Calculated properties

- Si(100)-(2×1), with one F on each dimer atom, one impact of a neutral 50 eV Ar atom, incident at 75° from the normal, on a line that passes 1.24 Å from F 1.5 Å above the top and 0.74 Å from F 1.5 Å above the top, slab at 0 K, at the moment of the greatest force on the projectile: r2SCAN meta-GGA (remark: not checked against measurements; one trajectory, not a mean) potential energy (relative to the slab at rest and the projectile far away) 5.99 eV